DFT results

Na2Sn3I8 (C2/m, No. 12)
functional: r²SCAN+rVV10
theoretical density: 4.56 g/cm³
formation energy with respect to competing phases: 29 meV atom⁻¹
cohesive energy per atom: 2.65 eV atom⁻¹

NiAl7Ru8O32 (P-1, No. 2)
functional: HSE
calculated E_gap: 1.51 eV

ScReAl (Imma, No. 74), (011)-oriented surface
functional: r²SCAN
work function: 3.55 eV

Ti3N2 (C2/m, No. 12), (20-1)-oriented surface
functional: r²SCAN
surface formation energy: 2.19 J m⁻²

SrGa2As2 (P63/mmc, No. 194), temperature: 300, doping: 20
functional: r²SCAN with spin-orbit coupling
electron conductivity effective mass m*c (n = 10²⁰ cm⁻³, T = 300 K): 0.24 m_e
doping-optimized n-type power factor at 300 K for a 10 fs scattering time: 16.5 μW/(cm K²)
n-type PF_max (best axis, 300 K, τ = 10 fs): 29.3 μW/(cm K²)
hole conductivity effective mass m*c (p = 10²⁰ cm⁻³, T = 300 K): 0.26 m_e
power factor S²σ at optimal hole doping at 300 K for a relaxation time of 10 fs: 2.5 μW/(cm K²)
maximum p-type power factor along the best axis at 300 K (τ = 10 fs): 5.5 μW/(cm K²)

CaLa2SnN (P4/mmm, No. 123)
functional: r²SCAN+rVV10
magnetization M: 0.00 μ_B/atom

Cd2Ge2SbP3 (C2, No. 5), compare: mixture
functional: GGA-PBEsol
electronic band gap from the PBE functional revised for solids (PBEsol): 0.29 eV

Cu2ZnGeS4 (Pc, No. 7)
functional: r²SCAN+rVV10
calculated E_gap: 1.14 eV
observed: Cu2ZnGeS4 (orthorhombic, Pmn21): band gap 2.1 eV

Y5Ti3N8 (R-3m, No. 166)
functional: r²SCAN
magnetization M: 0.00 μ_B/atom

SnGe4O9 (P321, No. 150), (11-21)-oriented surface
functional: r²SCAN
surface formation energy: 0.55 J m⁻²

AlTi2O5 (Cmcm, No. 63)
functional: r²SCAN
enthalpy of formation: -3.27 eV atom⁻¹

Sc3BO6 (Cmc21, No. 36)
functional: r²SCAN+rVV10
rigidity modulus: 89 GPa
elastic modulus: 229 GPa

Sc5Sb4Se (Immm, No. 71), (103)-oriented surface
functional: r²SCAN+rVV10
work function: 4.09 eV

Pb3TiO5 (P21)
functional: r²SCANh
enthalpy of formation: -1.93 eV atom⁻¹

AgAlGeSe4 (I-4, No. 82), (001)-oriented surface
functional: the study of adsorption in HSE06 (starting from r²SCAN+rVV10's structures)
E_ads(O) from HSE06: 1.51 eV
E_ads(S) from HSE06: 1.11 eV
HSE06 adsorption energy difference ΔE_O* − ΔE_S*: 0.39 eV

Cs3ScV2O8 (P-3m1, No. 164)
functional: HSE
calculated E_gap: 4.71 eV

CaAl2O4 (P21/m)
functional: PBE0
calculated minimum direct band gap: 7.66 eV
theoretical density: 3.64 g/cm³
formation energy with respect to competing phases: -1 meV atom⁻¹
observed: CaAl2O4 (orthorhombic): density 2.98 g/cm³ (single crystal)

Ti3Cu2O (P4132, No. 213)
functional: r²SCAN
remark: the magnetic order is undecided
maximum local magnetic moment: 0.43 μB
saturation magnetic polarisation Js: 0.00 T
absolute value of the spin polarization at EF: 0.00 %
ferromagnetic stabilization energy relative to the lowest competing magnetic order: -4 meV per magnetic atom

Ti3SiO (Cmcm, No. 63), (130)-oriented surface
functional: RPBE
remark: on (130), next to Ti
Ea(CH4(g) dissociative adsorption, RPBE): 0.817 eV
RPBE transition-state energy for CH4 dissociation: 0.82 eV
final-state energy EFS for CH4 dissociation (adjacent fragments, RPBE): -0.01 eV

Cs2PtC2 (P-3m1, No. 164)
functional: r²SCAN
magnetization M: 0.00 μ_B/atom

CdZn4Te5 (P3m1, No. 156)
functional: HSE
calculated E_gap: 1.81 eV

Cd12Zn3SnSe16 (I-43m, No. 217)
functional: HSE
calculated Eg^SOC: 1.13 eV

Sc5S2 (C2/c), (510) surface
functional: r²SCAN+rVV10
surface formation energy: 1.27 J m⁻²

Ta4MoMn (P4/mmm, No. 123)
functional: r²SCAN
calculated E_gap: 0.00 eV